Computed values

| compound | space group | functional | result |
|---|---|---|---|
| orthorhombic Ga2Al2Sb2O9 | Pbam | r²SCAN | n(Sb 5s) per atom summed over filled states 1.5; barycentre of the filled part of the Sb 5s band referenced to the valence band edge E_v -5.92 eV; n(Sb 5p) per atom summed over filled states 1.5; barycentre of the filled part of the Sb 5p band referenced to the valence band edge E_v -3.50 eV; n(O 2p) per atom summed over filled states 5.1; barycentre of the filled part of the O 2p band referenced to the valence band edge E_v -3.11 eV |
| Ce2PuO6 | P-3m1 | r2SCAN shifted to the HSE06 gap | refractive index at 589 nm (E ⊥ c) 2.55; n_c(589 nm) 2.60 |